DFT results

When the point defect Mo_Cr in V2CrS6 (space group P-1, triclinic) (on 1 of 4 sublattice sites) is calculated with PET-OMat-S (machine-learned potential) (remark: doubtful: it includes the strain energy of another functional's geometry), the energy of substitution is -0.28 eV.
When Sb substituting for Al in RuAl2 (space group I4/mmm) (1 in 32) is calculated with r2SCAN+rVV10, the energy of substitution is 2.32 eV.
When the point defect Pt_Ge in A15 Nb3Ge (on 1 of 8 sublattice sites) is calculated with PBEsol, the energy of substitution is -0.50 eV.
When the point defect B_N (site 3 of 3) in HfTa5N6 (space group P-3m1, trigonal) (on 1 of 24 sublattice sites) is calculated with HSE06, the energy of substitution is 2.03 eV.
We ran OFR2 on As substituting for Sn (site 2 of 8) in Sn8Ge3Si5 (space group Pm) (1 in 16) (remark: doubtful: it includes the strain energy of another functional's geometry) and found that its energy of substitution is 0.12 eV.
We ran r2SCAN+D3(BJ) on the point defect C_N (site 2 of 3) in Hf3Zr2TiN6 (space group P-3m1, trigonal) (on 1 of 24 sublattice sites) (remark: doubtful: it includes the strain energy of another functional's geometry) and found that its energy of substitution is 1.46 eV.
When the point defect Al_Co in La5Co2Te (space group Fmmm, orthorhombic) (on 1 of 8 sublattice sites) is calculated with HSE06, the energy of substitution is -1.99 eV.
We ran r2SCAN on the point defect N_O in double perovskite Ba2NiOsO6 (on 1 of 24 sublattice sites) and found that its energy of substitution is 3.04 eV.
We ran vdW-DF-C09 on Ge substituting for Cd in zinc-blende CdTe (space group F-43m) (1 in 16) (remark: doubtful: it includes the strain energy of another functional's geometry) and found that its energy of substitution is 1.08 eV.
We ran TM on Nb substituting for Sb (6-fold site) in Sb4Te3 (space group R-3m) (1 in 28) (remark: doubtful: it includes the strain energy of another functional's geometry) and found that its energy of substitution is 0.07 eV.
When the point defect O_N (site 1 of 3) in Zr6N5 (space group C2/m, monoclinic) (on 1 of 15 sublattice sites) is calculated with r2SCAN+D3(BJ)-ATM (remark: doubtful: it includes the strain energy of another functional's geometry), the energy of substitution is -1.22 eV.
We ran PBEsol on Si substituting for B (site 3 of 3) in AlB6N7 (space group C2) (1 in 24) (remark: doubtful: the cell isn't fully relaxed) and found that its energy of substitution is 3.53 eV.
When the point defect Se_Te in K2HgTe2 (space group Ibam, orthorhombic) (on 1 of 12 sublattice sites) is calculated with HSE06, the energy of substitution is -0.13 eV.
When Pb substituting for Cu in Cu2In2S3Te (space group C2) (1 in 8) is calculated with PBEsol, the energy of substitution is 1.06 eV.
We ran r2SCAN on the point defect Si_O (site 1 of 2) in trirutile Ta2VO6 (on 1 of 24 sublattice sites) (remark: not the ground state) and found that its energy of substitution is 8.85 eV.
We ran PBEsol on the point defect Ag_Pt (next to 3 Co, 7 Ni and 2 Pt) in Co2Pt3Ni4 (space group C2/m, monoclinic) (on 1 of 12 sublattice sites) and found that its energy of substitution is 1.08 eV.
We ran r2SCAN on the point defect Al_Sn in BaSnO3 (space group Imma, orthorhombic) (on 1 of 6 sublattice sites) (remark: doubtful) and found that its energy of substitution is -1.02 eV.
We ran HSE06 on the point defect Si_As in InGa5P4As2 (space group C222, orthorhombic) (on 1 of 4 sublattice sites) (remark: doubtful: it includes the strain energy of another functional's geometry) and found that its energy of substitution is 2.01 eV.
We ran r2SCAN on the point defect Y_Zr in cubic Laves phase ZrCo2 (on 1 of 8 sublattice sites) and found that its energy of substitution is 0.71 eV.
We ran PBEsol on the point defect Cu_Mn in MgMnSn4 (space group Fmmm, orthorhombic) (on 1 of 4 sublattice sites) and found that its energy of substitution is 0.16 eV.
When the point defect Bi_Nb (site 2 of 2) in Ca2Nb3O8 (space group C2/m, monoclinic) (on 1 of 6 sublattice sites) is calculated with r2SCAN+SOC (remark: doubtful: it includes the strain energy of another functional's geometry), the energy of substitution is 4.84 eV.
We ran HSE06 on the point defect Hg_Zn in Sr5Mg4Zn (space group P4/mmm, tetragonal) (on 1 of 4 sublattice sites) (remark: doubtful: it includes the strain energy of another functional's geometry) and found that its energy of substitution is -0.84 eV.
When the point defect Tl_Al in Ag7Al (space group Fm-3m, cubic) (on 1 of 4 sublattice sites) is calculated with r2SCAN, the energy of substitution is 0.46 eV.
We ran MS0 on the point defect Hf_La in La2IrIn8 (space group Cmmm, orthorhombic) (on 1 of 6 sublattice sites) (remark: doubtful: it includes the strain energy of another functional's geometry) and found that its energy of substitution is 2.00 eV.
We ran PBEsol on Au substituting for Ir in D019 WIr3 (space group P63/mmc) (1 in 18) and found that its energy of substitution is 1.78 eV.
When the point defect Cu_Au in NiAs-type AuSn (on 1 of 16 sublattice sites) is calculated with HSE06, the energy of substitution is 0.20 eV.
We ran r2SCAN on the point defect Cd_Li in LiNi2P2 (space group I4/mmm, tetragonal) (on 1 of 5 sublattice sites) and found that its energy of substitution is 1.83 eV.
We ran HSE06 on the point defect Y_Sr in SrMg6Ag2 (space group P4/mmm, tetragonal) (on 1 of 4 sublattice sites) (remark: doubtful: it includes the strain energy of another functional's geometry) and found that its energy of substitution is 0.14 eV.
When the point defect Se_S (next to 3 Cu and 1 Ge) in Cu2GeS3 (space group Imm2, orthorhombic) (on 1 of 15 sublattice sites) is calculated with SevenNet-0 (machine-learned potential), the energy of substitution is 0.24 eV.
We ran HSE06 on the point defect Hf_Ta (3-fold site) in Ta3AlC2 MAX phase (on 1 of 24 sublattice sites) and found that its energy of substitution is -0.22 eV.
When a vanadium-on-Re substitution in Li2ReO3 (space group R-3c, rhombohedral) (on 1 of 8 sublattice sites) is calculated with r2SCAN, the energy of substitution is -4.08 eV.
When W substituting for Ti (site 1 of 3) in Ti4Ni3 (space group R-3) (1 in 16) is calculated with PBEsol, the energy of substitution is -0.35 eV.